Calculated properties

Formula	Space group	Case	Theory	Remark	CBM effective mass [mₑ]
trigonal HfMo₂O₈	P3̄m1	-	sX-LDA	-	0.82
orthorhombic Ba₃ZrTi₂O₉	Pmm2	+3% equibiaxial strain in (010), other strain components zero	DFT-LDA	-	0.73
monoclinic Al₃Ga₃S₆TeSe₂	Cm	+3% equibiaxial strain in (001), other strain components zero	TASK	doubtful	0.50
monoclinic FeSbTe	P2₁/c	-	WC	doubtful	2.83